{"formula": "tetragonal BiCa2SrN", "sg": "No. 123", "case": "at a temperature of 300 K", "xc": "r²SCAN+rVV10", "κ_ph ∥ a [W m⁻¹ K⁻¹]": 4.7, "lattice thermal conductivity along the b axis [W m⁻¹ K⁻¹]": 4.7, "lattice thermal conductivity along the c axis [W m⁻¹ K⁻¹]": 3.6}
{"formula": "monoclinic AgZn3C4O12", "sg": "No. 5", "case": "at a temperature of 300 K", "xc": "r2SCAN", "κ_ph ∥ a [W m⁻¹ K⁻¹]": 2.4, "lattice thermal conductivity along the b axis [W m⁻¹ K⁻¹]": 2.0, "lattice thermal conductivity along the c axis [W m⁻¹ K⁻¹]": 2.7}
{"formula": "hexagonal Cr3KSe3", "sg": "No. 176", "case": "at a temperature of 600 K", "xc": "r2SCAN", "κ_ph ∥ a [W m⁻¹ K⁻¹]": 0.28, "lattice thermal conductivity along the b axis [W m⁻¹ K⁻¹]": 0.28, "lattice thermal conductivity along the c axis [W m⁻¹ K⁻¹]": 2.4}
{"formula": "orthorhombic GaFeSr2O5", "sg": "No. 36", "case": "at a temperature of 300 K", "xc": "r²SCAN+U", "lattice contribution to the thermal conductivity [W m⁻¹ K⁻¹]": 2.5, "isotopically pure lattice thermal conductivity [W m⁻¹ K⁻¹]": 2.5, "polycrystalline lattice thermal conductivity (100 nm grain size) [W m⁻¹ K⁻¹]": 2.0, "phononic thermal diffusivity [mm²/s]": 0.97, "volumetric specific heat at constant volume [MJ/(m³ K)]": 2.57, "heat-capacity-weighted anharmonic phonon linewidth as a percentage of frequency": 4.6}
{"formula": "Ba3GaS4Br", "sg": "Pnma", "case": "at 300 K", "xc": "r²SCAN+rVV10", "κ_ph ∥ a [W m⁻¹ K⁻¹]": 0.70, "lattice thermal conductivity along the b axis [W m⁻¹ K⁻¹]": 0.89, "lattice thermal conductivity along the c axis [W m⁻¹ K⁻¹]": 0.74}
{"formula": "monoclinic BiZnSr2P", "sg": "No. 11", "case": "at a temperature of 600 K", "xc": "r²SCAN+rVV10", "κ_ph ∥ a [W m⁻¹ K⁻¹]": 0.66, "lattice thermal conductivity along the b axis [W m⁻¹ K⁻¹]": 1.4, "lattice thermal conductivity along the c axis [W m⁻¹ K⁻¹]": 0.58}
{"formula": "orthorhombic Pt2NiMgO6", "sg": "No. 65", "case": "at a temperature of 600 K", "xc": "r²SCAN+U", "κ_ph ∥ a [W m⁻¹ K⁻¹]": 12, "lattice thermal conductivity along the b axis [W m⁻¹ K⁻¹]": 9.6, "lattice thermal conductivity along the c axis [W m⁻¹ K⁻¹]": 17}
{"formula": "cubic RhSbTe", "sg": "No. 198", "case": "at a temperature of 300 K", "xc": "r2SCAN", "lattice contribution to the thermal conductivity [W m⁻¹ K⁻¹]": 16, "isotopically pure lattice thermal conductivity [W m⁻¹ K⁻¹]": 17, "polycrystalline lattice thermal conductivity (100 nm grain size) [W m⁻¹ K⁻¹]": 8.9, "phononic thermal diffusivity [mm²/s]": 9.3, "volumetric specific heat at constant volume [MJ/(m³ K)]": 1.76, "heat-capacity-weighted anharmonic phonon linewidth as a percentage of frequency": 0.24}